Computed values

crystal; space group; functional; result
In2MoS2; R3m; r²SCAN+rVV10; "width of the hyperbolic range of photon energy 0.00 eV; chroma C* 17; lightness L* 81; redness a* 6; yellowness b* 15; least plasma energy over polarisations 2.76 eV"
fergusonite LuNbO4; -; hybrid DFT (HSE06); "computed least direct gap 5.41 eV; density 7.73 g/cm³; energy above competing phases -91 meV/atom"
Hg3SnF6; R-3; r²SCAN+rVV10; volume 17.1 Å³ per atom
Zn2SeCl2; C2; r²SCAN+rVV10; mean electron mass 0.29 electron masses